Calculated properties

crystal & space group & case & method & remark & result \\
\hline
B2IrRhY & I-4m2 & - & DFT-r2SCAN & - & abs(C_Q) for Ir 404 MHz; max. NQR freq. (Ir) 202 MHz \\
Ag2F6Ti & P4_2/mnm & oxygen-for-fluorine substitution (O(F)), site 8j at 0.32 0.32 0.37, in the growth that favours it most & r2SCAN with HSE06 band edges & further charges may be stable & defect formation energy E^f for a mid-gap Fermi level 0.90 eV \\
Ba4N4Ti & P-1 & niobium-for-titanium substitution (Nb(Ti)), in equilibrium with the phases into which the crystal would decompose & r2SCAN with HSE06 band edges & further charges may be stable & formation energy at the VBM for charge state +1 -1.19 eV; formation energy at the VBM for charge state 0 0.47 eV \\
FeGeZn & Pmmm & - & r2SCAN with spin–orbit coupling & - & μ_orb of Fe (spins ∥ c) 0.052 μB; Fe orbital magnetic moment (spin quantization axis along a) 0.053 μB \\
IrNPtSr2 & P4/mmm & - & DFT-r2SCAN & - & electric field gradient V_zz at Ir -63.1 ×10²¹ V/m²; iridium electric field gradient (EFG) asymmetry parameter 0.00 \\
O-La-Hf glass (18.2 at.% La and 18.2 at.% Hf, balance O) & - & chlorine interstitial (Cl(i)), mean over sites, Fermi level at the valence band's top, against Cl2 molecules & DFT-r2SCAN & the same calculation in HSE06 failed its lab check; a learned potential made the glass & E_f (q = 0) 0.74 eV; E_f (q = -1) 0.99 eV \\
Li3CeNp2S6 & C2/m & - & DFT-r2SCAN & - & mean Bader charge on lithium atoms 0.91 e; mean Bader charge on cerium atoms 1.83 e; mean Bader charge on neptunium atoms 1.87 e; mean Bader charge on sulfur atoms -1.38 e \\
tetragonal BiOF(001) on top of tetragonal AlInAs2(001) [zincblende (100)] & - & - & r2SCAN+rVV10 with HSE06 band edges & this method missed its lab check & conduction band step from AlInAs2 to BiOF -0.57 eV \\
Al2GeHgI8 & C2/m & - & r2SCAN+rVV10 & - & electric field gradient V_zz at Hg 3.99 ×10²¹ V/m²; mercury electric field gradient (EFG) asymmetry parameter 0.69; abs(C_Q) for Hg 37.3 MHz; max. NQR freq. (Hg) 20.1 MHz \\
NiSi64 & P-43m & mobile electrons & r2SCAN with spin–orbit coupling & The undoped crystal's own electrons and holes change the coefficient by 10 μV/K or more up to 10¹⁸ per cm³ at 600 K and up to 10¹⁹ at 900 K, and the second set's often at heavier doping and lower temperature too. Those values hang on the gap, and on giving electrons and holes the same relaxation time & maximum S²σ/τ at 900 K 43 ×10¹⁰ W/(m K² s) \\
AuCaLaPd & Amm2 & - & DFT-r2SCAN & - & electric field gradient V_zz at La -1.12 ×10²¹ V/m² \\
Ag2HgS4Sn & I-42m & - & r2SCAN+rVV10 & - & electric field gradient V_zz at Hg 8.59 ×10²¹ V/m²; mercury electric field gradient (EFG) asymmetry parameter 0.00; abs(C_Q) for Hg 80.4 MHz; max. NQR freq. (Hg) 40.2 MHz \\
PtCu2Au & P4/mmm & - & DFT-r2SCAN & - & electric field gradient V_zz at Au 16.6 ×10²¹ V/m²; gold electric field gradient (EFG) asymmetry parameter 0.00; abs(C_Q) for Au 220 MHz; max. NQR freq. (Au) 110 MHz \\
GeRu2V & P4/mmm & - & r2SCAN with spin–orbit coupling & - & magnetocrystalline anisotropy K -0.56 MJ/m³; magneto-crystalline anisotropy energy E_MCA -0.19 meV per magnetic atom \\
rock-salt ZrN & Fm-3m & dilute Cu solute & DFT-r2SCAN & it replaces Zr & volume change ΔV -1.2 Å³ per solute atom \\
MnP2Rh & Pmc2_1 & - & r2SCAN with spin–orbit coupling & - & magnetocrystalline anisotropy K 0.26 MJ/m³; magneto-crystalline anisotropy energy E_MCA 0.086 meV per magnetic atom \\
SeS & P1 & - & r2SCAN+rVV10 & - & root-mean-square displacement of selenium atoms along a at 298 K 0.145 Å; rms displacement u_rms of Se along [010] at T = 298 K 0.156 Å; Se c-axis RMS displacement at 298 K 0.109 Å; root-mean-square displacement of sulfur atoms along a at 298 K 0.162 Å; rms displacement u_rms of S along [010] at T = 298 K 0.159 Å; S c-axis RMS displacement at 298 K 0.111 Å \\
Ba4Ir2O10Ru & Cmc2_1 & - & DFT-r2SCAN & - & ruthenium electric field gradient (EFG) asymmetry parameter 0.13 \\
IrNPdSr2 & P4/mmm & Ir-193 Moessbauer spectrometry & DFT-r2SCAN & - & QS(Ir) -9.74 mm/s; electric field gradient V_zz at Ir -63.1 ×10²¹ V/m²; iridium electric field gradient (EFG) asymmetry parameter 0.00 \\
IrNi4Ti & C2/m & - & DFT-r2SCAN & - & abs(C_Q) for Ir 205 MHz; max. NQR freq. (Ir) 105 MHz \\
fluorite-type BaF2 & - & manganese-for-barium substitution (Mn(Ba)) & r2SCAN with HSE06 band edges & - & classical ΔE_b for nonradiative electron capture at charge +1 0.49 eV \\
CoPt2Rh & Cmmm & - & r2SCAN with spin–orbit coupling & - & magnetocrystalline anisotropy K 1.01 MJ/m³; magneto-crystalline anisotropy energy E_MCA 0.35 meV per magnetic atom; anisotropy field B_a 3.8 T; κ (magnetic hardness) 1.70; theoretical maximum energy product 87 kJ/m³ \\
LaRhIrGe2 & P4/nmm & - & DFT-r2SCAN & - & electric field gradient V_zz at Rh 1.97 ×10²¹ V/m² \\
CrPdAu2 & Fm-3m & - & r2SCAN with spin–orbit coupling & - & magnetocrystalline anisotropy K 3.72 MJ/m³; magneto-crystalline anisotropy energy E_MCA 1.5 meV per magnetic atom \\